Calculated properties

* cubic LiNbRuSi (space group No. 216): r²SCANh theoretical lowest direct band-gap energy E_dir 2.101 eV